{"compound": "C18H10Br2N2O4", "space_group": "#14", "method": "DFT-HSE06", "theoretical E_g (direct) [eV]": 1.93, "theoretical E_gap with SO coupling [eV]": 1.92}
{"compound": "CaScSi3O8(OH)", "space_group": "#2", "method": "r²SCAN shifted to the HSE06 gap", "refractive index in the long-wavelength limit": 1.65, "ε_∞": 2.74, "optical constant n at 589 nm": 1.67, "Δn(λ → ∞)": 0.037, "Δn at 589 nm": 0.039, "V_d": 66}
{"compound": "Na3Y2PaSe6", "space_group": "C2/m", "method": "r²SCAN+rVV10", "minimum yttrium–selenium bond distance d_min [Å]": 2.88, "minimum protactinium–selenium bond distance d_min [Å]": 2.90, "minimum sodium–selenium bond distance d_min [Å]": 2.98}
{"compound": "Rb2Rh(IO3)6", "space_group": "R-3", "method": "DFT-r2SCAN", "Rh spin moment magnitude (with SOC) [Bohr magnetons]": 0.51}
{"compound": "Ba3La3Cu6O14", "space_group": "Fmm2", "method": "DFT-r2SCAN", "Cu 3d orbital occupancy per atom": 9.2, "occupied Cu 3d band centre relative to E_F [eV]": -2.96, "O 2p orbital occupancy per atom": 5.1, "occupied O 2p band centre relative to E_F [eV]": -3.03}
{"compound": "CoPd3Al6", "space_group": "P3m1", "method": "DFT-r2SCAN", "Co 3d partial density of states at the Fermi level per eV per Co atom": 0.79, "Pd 4d partial density of states at the Fermi level per eV per Pd atom": 0.13, "Al 3p partial density of states at the Fermi level per eV per Al atom": 0.25}
{"compound": "Cr2GaC", "space_group": "R-3m", "method": "DFT-r2SCAN", "Im ε_inter at ħω = 3 eV": 16, "Im ε_inter at ħω = 5 eV": 13}
{"compound": "MgRh5Al6", "space_group": "#71", "method": "DFT-r2SCAN", "reflectance at a wavelength of 450 nm [%]": 34, "reflectance at a wavelength of 550 nm [%]": 42, "reflectance at a wavelength of 633 nm [%]": 52, "reflectance at a wavelength of 650 nm [%]": 54}
{"compound": "Ca3Ga2Sn2", "space_group": "#71", "method": "DFT-r2SCAN", "Im ε_inter at ħω = 0.5 eV": 4.5, "Im ε_inter at ħω = 0.75 eV": 4.8, "Im ε_inter at ħω = 1 eV": 11, "Im ε_inter at ħω = 1.25 eV": 13, "Im ε_inter at ħω = 1.5 eV": 11, "Im ε_inter at ħω = 2 eV": 17}
{"compound": "CrPd2Pt", "space_group": "P4/mmm", "method": "DFT-r2SCAN", "real relative permittivity (n² − k²) at 633 nm": -11, "imaginary part of the relative permittivity at 633 nm": 14}
{"compound": "K3LiIrO4", "space_group": "C2/c", "method": "DFT-HSE06", "theoretical E_g (direct) [eV]": 2.57}
{"compound": "Y3Cu4Si4", "space_group": "Immm", "method": "DFT-r2SCAN", "Y 4d orbital occupancy per atom": 2.3, "occupied Y 4d band centre relative to E_F [eV]": -2.74, "Cu 3d orbital occupancy per atom": 9.7, "occupied Cu 3d band centre relative to E_F [eV]": -3.44, "Si 3p orbital occupancy per atom": 3.3, "occupied Si 3p band centre relative to E_F [eV]": -2.94}
{"compound": "SrAg3O4", "space_group": "#223", "method": "DFT-r2SCAN", "minimum silver–oxygen bond distance d_min [Å]": 2.14, "minimum strontium–oxygen bond distance d_min [Å]": 2.62}
{"compound": "Ca3ZrSi2O9", "space_group": "#14", "method": "DFT-r2SCAN", "hole effective mass at 17° from the normal to the bc plane [m_0]": 3.0, "hole band mass in a direction inclined at 17° to [001] [m_0]": 7.2, "m_h* along b [m_0]": 8.9}
{"compound": "BiNF3", "space_group": "C2/c", "method": "DFT-r2SCAN", "in-plane m_e* [m_0]": 3.5, "electron density-of-states effective mass [m_0]": 8.5, "effective density of states in the conduction band at 300 K [cm⁻³]": 6.2e+20, "energy distance from the lowest conduction band to the next [eV]": 0.00, "m_h* [m_0]": 3.7, "in-plane hole mass [m_0]": 4.6}
{"compound": "WFe2B", "space_group": "Cmcm", "method": "DFT-r2SCAN", "theoretical electronic band gap [eV]": 0.00}